Computed values

Formula  Symmetry  Theory  Result
Cu6MnCm4S10  P-1  r2SCAN  3d-projected electron count per Cu site in the occupied bands 9.7; mean energy of the filled copper 3d states measured from the valence band edge -2.14 eV; 3d-projected electron count per Mn site in the occupied bands 5.3; mean energy of the filled manganese 3d states measured from the valence band edge -3.08 eV; Cm 6d electron count per atom (filled states) 2.0; Cm 5f electron count per atom (filled states) 7.2
monoclinic Sc₅Ru₂  C2/c  r2SCAN  3d-projected electron count per Sc site in the occupied bands 1.8; centre of gravity of the occupied Sc 3d states with respect to the Fermi energy -1.81 eV; 4d-projected electron count per Ru site in the occupied bands 7.7; centre of gravity of the occupied Ru 4d states with respect to the Fermi energy -2.34 eV
orthorhombic Cs₃Ge₂I₄Br₃  Immm  r2SCAN+rVV10  5p-projected electron count per Cs site in the occupied bands 6.0; mean energy of the filled cesium 5p states measured from the valence band edge -8.42 eV; 4s-projected electron count per Ge site in the occupied bands 1.9; mean energy of the filled germanium 4s states measured from the valence band edge -7.21 eV; 4p-projected electron count per Ge site in the occupied bands 1.8; 5p-projected electron count per I site in the occupied bands 5.4
hexagonal Mg₆PtAu₂  P6̄2m  r2SCAN  5d-projected electron count per Pt site in the occupied bands 9.6; centre of gravity of the occupied Pt 5d states with respect to the Fermi energy -3.49 eV; 5d-projected electron count per Au site in the occupied bands 9.8; centre of gravity of the occupied Au 5d states with respect to the Fermi energy -5.13 eV
trigonal CsNaThF₆  P3̄  r2SCAN  2p-projected electron count per F site in the occupied bands 5.6; mean energy of the filled fluorine 2p states measured from the valence band edge -1.10 eV
monoclinic indium antimonate (InSbO₄)  P2₁/c  r2SCAN  5p-projected electron count per Sb site in the occupied bands 1.1; mean energy of the filled antimony 5p states measured from the valence band edge -4.43 eV; 2p-projected electron count per O site in the occupied bands 5.0; mean energy of the filled oxygen 2p states measured from the valence band edge -2.14 eV
La2CuMnO6  C2/m  r2SCAN+U  3d-projected electron count per Mn site in the occupied bands 4.8; mean energy of the filled manganese 3d states measured from the valence band edge -4.03 eV; 2p-projected electron count per O site in the occupied bands 4.9; mean energy of the filled oxygen 2p states measured from the valence band edge -2.65 eV
monoclinic PtCu₃Zn  C2/m  r2SCAN  5d-projected electron count per Pt site in the occupied bands 9.3; centre of gravity of the occupied Pt 5d states with respect to the Fermi energy -3.43 eV; 3d-projected electron count per Cu site in the occupied bands 9.8; centre of gravity of the occupied Cu 3d states with respect to the Fermi energy -2.93 eV; 3d-projected electron count per Zn site in the occupied bands 10; centre of gravity of the occupied Zn 3d states with respect to the Fermi energy -7.62 eV
tetragonal YSc₂In  I4̄m2  r2SCAN  4d-projected electron count per Y site in the occupied bands 2.3; centre of gravity of the occupied Y 4d states with respect to the Fermi energy -1.23 eV; 3d-projected electron count per Sc site in the occupied bands 1.8; centre of gravity of the occupied Sc 3d states with respect to the Fermi energy -0.90 eV; 5s-projected electron count per In site in the occupied bands 1.2; centre of gravity of the occupied In 5s states with respect to the Fermi energy -5.75 eV
tetragonal In₂SnBi  P4/mmm  r2SCAN+rVV10  5s-projected electron count per In site in the occupied bands 1.5; centre of gravity of the occupied In 5s states with respect to the Fermi energy -4.41 eV; 5p-projected electron count per In site in the occupied bands 1.6; 5s-projected electron count per Sn site in the occupied bands 1.6; centre of gravity of the occupied Sn 5s states with respect to the Fermi energy -6.55 eV; 5p-projected electron count per Sn site in the occupied bands 2.3
tetragonal Y₂CoIr₄P₃  P4̄m2  r2SCAN  3p-projected electron count per P site in the occupied bands 3.6; centre of gravity of the occupied P 3p states with respect to the Fermi energy -5.73 eV
monoclinic Rb₂Pu₂SnSe₆  C2/m  r2SCAN+rVV10  4p-projected electron count per Rb site in the occupied bands 6.0; centre of gravity of the occupied Rb 4p states with respect to the Fermi energy -11.52 eV; 6d-projected electron count per Pu site in the occupied bands 2.0; 5f-projected electron count per Pu site in the occupied bands 5.3; centre of gravity of the occupied Pu 5f states with respect to the Fermi energy -0.81 eV; 5s-projected electron count per Sn site in the occupied bands 1.3
Sr2NiIrO6  P21/c  r2SCAN+U  3d-projected electron count per Ni site in the occupied bands 8.1; mean energy of the filled nickel 3d states measured from the valence band edge -3.21 eV; 5d-projected electron count per Ir site in the occupied bands 6.0; mean energy of the filled iridium 5d states measured from the valence band edge -5.07 eV; 2p-projected electron count per O site in the occupied bands 5.1; mean energy of the filled oxygen 2p states measured from the valence band edge -2.82 eV
Y6MnTe2  P-62m  r2SCAN+rVV10  5p-projected electron count per Te site in the occupied bands 4.4; centre of gravity of the occupied Te 5p states with respect to the Fermi energy -4.50 eV
monoclinic Tl₄SnS₄  P2₁/c  r2SCAN+rVV10  3p-projected electron count per S site in the occupied bands 4.6; mean energy of the filled sulfur 3p states measured from the valence band edge -2.05 eV
orthorhombic Sr₄CuIn₃  Pmm2  r2SCAN  3d-projected electron count per Cu site in the occupied bands 9.8; centre of gravity of the occupied Cu 3d states with respect to the Fermi energy -2.77 eV; 5s-projected electron count per In site in the occupied bands 1.5; centre of gravity of the occupied In 5s states with respect to the Fermi energy -5.27 eV; 5p-projected electron count per In site in the occupied bands 3.0; centre of gravity of the occupied In 5p states with respect to the Fermi energy -1.34 eV
Bi3Ir3O11  Pn-3  r2SCAN  2p-projected electron count per O site in the occupied bands 4.9; centre of gravity of the occupied O 2p states with respect to the Fermi energy -4.55 eV
monoclinic C₁₃H₉Cu₂IN₄  P2₁/m  r2SCAN+rVV10  1s-projected electron count per H site in the occupied bands 0.6; mean energy of the filled hydrogen 1s states measured from the valence band edge -7.04 eV; 5p-projected electron count per I site in the occupied bands 5.6; mean energy of the filled iodine 5p states measured from the valence band edge -1.95 eV
monoclinic Pd₂GaAs  P2₁/c  r2SCAN  4s-projected electron count per As site in the occupied bands 1.7; centre of gravity of the occupied As 4s states with respect to the Fermi energy -11.46 eV; 4p-projected electron count per As site in the occupied bands 3.4; centre of gravity of the occupied As 4p states with respect to the Fermi energy -4.21 eV
tetragonal MnNi₆Ir  P4/mmm  r2SCAN  3d-projected electron count per Mn site in the occupied bands 5.7; centre of gravity of the occupied Mn 3d states with respect to the Fermi energy -2.80 eV; 3d-projected electron count per Ni site in the occupied bands 8.8; centre of gravity of the occupied Ni 3d states with respect to the Fermi energy -2.43 eV; 5d-projected electron count per Ir site in the occupied bands 8.0; centre of gravity of the occupied Ir 5d states with respect to the Fermi energy -3.88 eV
NiPd2Pt  P4mm  r2SCAN  3d-projected electron count per Ni site in the occupied bands 8.7; centre of gravity of the occupied Ni 3d states with respect to the Fermi energy -2.27 eV; 4d-projected electron count per Pd site in the occupied bands 9.3; centre of gravity of the occupied Pd 4d states with respect to the Fermi energy -2.73 eV; 5d-projected electron count per Pt site in the occupied bands 9.0; centre of gravity of the occupied Pt 5d states with respect to the Fermi energy -3.47 eV
monoclinic Rh₂GeAs  P2₁/m  r2SCAN  4d-projected electron count per Rh site in the occupied bands 8.3; centre of gravity of the occupied Rh 4d states with respect to the Fermi energy -3.06 eV; 4s-projected electron count per Ge site in the occupied bands 1.4; centre of gravity of the occupied Ge 4s states with respect to the Fermi energy -9.26 eV; 4p-projected electron count per Ge site in the occupied bands 2.6; centre of gravity of the occupied Ge 4p states with respect to the Fermi energy -3.91 eV
rhombohedral CaNiIr₂Ga₄  R3̄m  r2SCAN  4p-projected electron count per Ga site in the occupied bands 2.3; centre of gravity of the occupied Ga 4p states with respect to the Fermi energy -3.96 eV
Sr2RuRh3Si4  P-4m2  r2SCAN  4d-projected electron count per Ru site in the occupied bands 7.7; centre of gravity of the occupied Ru 4d states with respect to the Fermi energy -2.53 eV; 4d-projected electron count per Rh site in the occupied bands 8.5; centre of gravity of the occupied Rh 4d states with respect to the Fermi energy -3.28 eV; 3p-projected electron count per Si site in the occupied bands 2.9; centre of gravity of the occupied Si 3p states with respect to the Fermi energy -3.45 eV